We ran Kwant, on bands from HSE06 with spin-orbit coupling on Mg<sub>2</sub>TaN<sub>3</sub> (space group Cmc2<sub>1</sub>) (remark: or more, for an indirect gap, without phonons) and found that its tunnelling resistance at zero bias is 5 log₁₀ of Ω cm².